Simulation summary

| crystal | symmetry | case | functional | remark | result |
|---|---|---|---|---|---|
| Al1 C1 O1 Y1(11-20) slab | R-3m | 5.2 Å slab | N12 | - | E_vac − E_CBM 2.66 eV |
| CdHg2Zn2S5 (cadmium mercury zinc sulfide) | R3m | - | PBEsol+D3(BJ) | - | mh* (harmonic average over directions) 0.209 m₀ |
| Lu5 O1 Si3 | Fmmm | neutral oxygen monovacancy, 36-atom simulation cell | r2SCAN+D4 | - | density of states within about 0.4 eV of the Fermi energy 0.594 states/eV per atom |
| TiTaSb (titanium tantalum antimonide) | I4/mmm | (001) surface, 21.4 Å slab | r2SCAN | - | density of states within about 0.2 eV of the Fermi energy 0.718 states/eV per atom |
| ordered InTe0.5Se0.5 | P6_3mc | sheet, 1-layer-thick film | r2SCAN+D3(BJ) | doubtful | E_vac − E_VBM 5.91 eV |
| S2 Se6 Sn3 Ti1 | Cm | sheet, 2 layers thick | r2SCAN+D3(BJ) | - | cleavage energy Ecl 0.32 J/m2 |
| CoPt9Sn2 intermetallic | P4/mmm | neutral antisite cobalt on the tin sublattice, 24-atom simulation cell | BEEF-vdW | not the ground state | density of states within about 0.4 eV of the Fermi energy 0.971 states/eV per atom; spin polarization near the Fermi level -29.79 %; largest atomic spin magnetic moment 2.189 μB |
| LuCo2Ge2 (lutetium cobalt germanide) | I4/mmm | (100) surface, 3.9 Å slab | HISS | doubtful: it includes the strain energy of another functional's geometry | specific surface energy 2.06 J/m2 |
| Zr2N2O | C2/m | (010) surface, 8.5 Å film | r2SCAN+D3(BJ)-ATM | - | theoretical VBM–CBM gap 1.68 eV |
| Bi1 Br4 Cl2 In1 Rb2 | P1 | - | SOGGA11-X | - | theoretical VBM–CBM gap 3.85 eV |
| ordered AlP0.625Sb0.375 | Amm2 | germanium incorporated on the phosphorus sublattice (site 1 of 4), on 1 of 20 sublattice sites | r2SCAN+SOC | doubtful: it includes the strain energy of another functional's geometry | substitution energy 1.81 eV |
| RbK2I3 (rubidium potassium iodide) | P-3m1 | - | r2SCAN+rVV10+SOC | - | me* 0.34 m₀ |
| CdZn2Te3 (cadmium zinc telluride) | Cm | lithium incorporated on the zinc sublattice, on 1 of 10 sublattice sites | HSE06 | - | theoretical largest Eg near the Fermi energy 1.952 eV; theoretical energy gap between occupied and unoccupied states 0.000 eV |
| Cd7 Mg1 Se6 Te2 | C2 | neutral antisite cadmium on the tellurium sublattice, 32-atom simulation cell | GW (G0W0@r2SCAN) | - | theoretical largest Eg near the Fermi energy 1.376 eV; theoretical energy gap between occupied and unoccupied states 1.376 eV |
| Br1 I2 La1 | - | sulfur incorporated on the bromine sublattice in a sheet, on 1 of 8 sublattice sites | PBEsol+D3(BJ) | - | E_vac − E_CBM 5.88 eV |
| Pt5NiGe3 | Cm | neutral Ge vacancy (next to 2 Ni and 7 Pt), 27-atom cell, from the pure elements | r2SCAN+SOC | doubtful: it includes the strain energy of another functional's geometry | formation enthalpy 2.17 eV |
| Ir2Rh intermetallic | P4/mmm | neutral iridium monovacancy (next to 12 Ir), in the iridium-rich limit, using a cell of 54 atoms | r2SCAN | - | formation enthalpy 1.81 eV |
| Be3 S1 Te3 Zn1 | R3m | - | HSE06 | - | theoretical VBM–CBM gap 2.56 eV |
| Be12Nb | I4/mmm | neutral Be-on-Nb antisite, 52-atom cell, Nb-rich | r2SCAN+D3(BJ)+SOC | - | formation enthalpy 3.87 eV |
| ordered InP0.25Sb0.75 | Cm | - | r2SCAN | - | density of states within about 0.4 eV of the Fermi energy 0.054 states/eV per atom |
| Ba2SrAg intermetallic | R3m | (11-20) surface, 9.0 Å slab | PBEsol | - | specific surface energy 0.44 J/m2 |
| Ru2ZnO6 (ruthenium zinc oxide) | P4_2/mnm | (100) surface, 9.1 Å slab | HSE12s | doubtful: the run may have ended in a false, metastable or unconverged electronic or spin state | workfunction 7.02 eV |
| Nb6Zr2VCr3 intermetallic | Cmmm | - | SOGGA11 | doubtful: it includes the strain energy of another functional's geometry | ΔEf 0.12 eV per atom |
| DyPtGa | Pnma | - | PBEsol | - | V/N 19.0 Å3/atom |